DFT results

Task: estimate the r²SCAN+rVV10 result for cesium potassium bismuth chloride (Cs<sub>2</sub>KBi<sub>2</sub>Cl<sub>9</sub>) (space group P321, No. 150).
Answer: distance to the next valence band 0.73 eV

Q: What does r²SCAN+rVV10 give for KMgRhCl6 (space group P312)?
A: The distance to the next valence band is 0.00 eV.

Q: What does r²SCAN give for strontium zinc palladium oxide (Sr<sub>2</sub>ZnPdO<sub>5</sub>) (space group Cmc2<sub>1</sub>, No. 36)?
A: The distance to the next valence band is 0.02 eV.

Task: estimate the r²SCAN result for copper zinc rhodium fluoride (CuZnRhF<sub>6</sub>) (space group P4<sub>2</sub>nm, No. 102).
Answer: distance to the next valence band 0.00 eV